compound & case & theory & remark & shortest distance from the molecule's Cl to the surface's H [Å] & shortest distance from the molecule's Mo to an inhibitor's N [Å] & shortest distance from the molecule's O to the surface's Al [Å] & height of the precursor's Mo above the undisturbed layer's top heavy atom [Å] & net Bader charge of the adsorbed molecule [e] \\
\hline
amorphous Al2O3 with 7.2 OH per nm² & MoO2Cl2 adsorbed on a full inhibitor layer of 1,2,4-triazole (bound by triazole + OH* → C2H2N3* + H2O; 2.7 per nm²), 1.11 nm² cell & r²SCAN+rVV10 & one patch of a glass that a learned potential made; the slab has a lower form & 2.58 & 2.22 & 2.01 & -0.2 & -0.20 \\